Computed values

We ran PBE on SnSi2Ge3 (F222) and found that its cell volume per atom is 24.3 Å3/atom.
We ran PBE on the Al2 Co1 Ni1 (110) surface (#123) (8.2 Å thick) and found that its surface energy per unit area is 1.76 J m-2.
When the Pb6 S3 Se2 Te1 (100) surface (#12) (19.2 Å thick) is calculated with PBE (remark: doubtful: it includes the strain energy of another functional's geometry), the surface energy per unit area is 0.35 J m-2.
We ran PBEsol on the (11-20) surface of SnSeTe (P3m1) (4.1 Å film) and found that its density of electronic states g(E) within roughly 0.2 eV on either side of the Fermi level is 0.652 states/eV per atom.
We ran PBEsol on F3 K1 Rb2 (#15) and found that its cell volume per atom is 21.0 Å3/atom.
We ran PBEsol on the ordered Sn$_{0.25}$Si$_{0.25}$Ge$_{0.5}$ (11$\bar{2}$0) surface (#160) (H-passivated thin film, t = 6.2 Å) and found that its E$_{vac}$ − E$_{VBM}$ is 4.68 eV.
We ran LDA on ordered Hg$_{0.8}$Zn$_{0.2}$Te (#44) and found that its bulk elastic modulus is 49 GPa.
When the (11-20) surface of PtSeTe (P3m1) (3.9 Å film) is calculated with PBE, the theoretical lowest direct band-gap energy E$_{dir}$ is 0.743 eV.
When substitutional Mo in W (tungsten) (with 3.12% molybdenum) is calculated with LDA, the density of electronic states g(E) within roughly 0.4 eV on either side of the Fermi level is 0.486 states/eV per atom.
When the corundum-type rhodium(III) oxide (0001) surface (4.6 Å thick) is calculated with r2SCAN, the theoretical energy band gap is 0.25 eV. Experimentally, bulk Rh2O3 (I, R-3c) has a band gap of 1.4 eV.
When the N6 Nb1 Ta5 (10$\bar{1}$0) surface (#189) (4.5 Å thick) is calculated with PET-MAD-S 1.6 (machine-learned potential), the surface energy per unit area is 3.23 J m-2.
We ran r2SCAN on Zr at the Ba position in Ba2 Na1 O6 Os1 (#225) (substituted fraction x = 1/8) (remark: doubtful: it includes the strain energy of another functional's geometry) and found that its substitutional energy is -0.87 eV.
When the Ca1 F1 I1 (11$\bar{2}$0) surface (#194) (11.0 Å thick) is calculated with PBE, the EA is 2.14 eV.
We ran PBE on Al8 Cu4 Lu1 (#71) and found that its density of electronic states g(E) within roughly 0.4 eV on either side of the Fermi level is 0.281 states/eV per atom.
When Br substituting for Cl in matlockite-type BaFCl (P4/nmm) (1 in 8) is calculated with PBE, the a-axis lattice constant is 4.459 angstrom, the unit cell dimension c is 7.380 angstrom, the average bond length at the dopant site (9 nearest neighbors) is 3.400 angstrom and the ΔV$_{atom}$/V$_{atom}$ is 1.174 %.
When the As1 Ga1 In2 P2 (11$\bar{2}$0) surface (#156) (6.2 Å thick) is calculated with PBEsol, the E$_{vac}$ − E$_{VBM}$ is 5.17 eV.